Within TASK, a Si vacancy near the interface of SiO2 on the polar faces of 4H-SiC (0.7 Å into the 4H-SiC from interface 1, the Si face, (0001), of 4H-SiC against SiO2, at a site bonded to 3 C + 1 O) (remark: one site in one model; the defect moves or rebonds away from this site; includes a wider rearrangement of the stack; the same calculation in HSE06 missed its lab check) is found to have a trap energy E$_T$ − E$_V$ for the +2/+1 transition, with E$_V$ of 4H-SiC of 0.52 eV and a trap energy E$_T$ − E$_V$ for the +1/0 transition, with E$_V$ of 4H-SiC of 1.98 eV.